{"formula": "CH₃CHOH adsorbate on Rh(111) with an existing adlayer of 1.9 C5H4Me per nm²", "case": "in-plane cell area 1.57 nm²", "xc": "rev-vdW-DF2", "remark": "this method missed its lab check on clean surfaces; the clean surface's cell may differ in width", "adsorption energy difference from the bare surface (positive if weaker) [eV]": 0.14}
{"formula": "SiH₃* on Mo(321) at an acac precoverage of 1.8 nm⁻²", "case": "1.67 nm² cell, acac: acetylacetonate", "xc": "RPBE//rev-vdW-DF2", "remark": "the same calculation in rev-vdW-DF2 missed its lab check on clean surfaces; the layer has a lower arrangement that the search missed; the clean surface's cell may differ in width", "adsorption energy difference from the bare surface (positive if weaker) [eV]": -0.09}
{"formula": "atomic H on the (111) facet of Ir precovered with 2.5 N,N′-dimethylacetamidinate ligands per square nanometre", "case": "1.61 nm² cell, Me-amd: N,N'-dimethylacetamidinate", "xc": "rev-vdW-DF2", "remark": "this method missed its lab check on clean surfaces; the clean surface's cell may differ in width", "adsorption energy difference from the bare surface (positive if weaker) [eV]": 0.01}
{"formula": "RuCl4 adsorbed on Ru(0001) precovered with 7.9 NH per nm²", "case": "1.02 nm² cell", "xc": "rev-vdW-DF2", "remark": "this method missed its lab check on clean surfaces; it may split as it lands", "adsorption energy difference from the bare surface (positive if weaker) [eV]": 1.40}